crystal & space group & theory & volume [Å³ per atom] \\
\hline
PdBe12 & I4/mmm & r2SCAN & 8.5 \\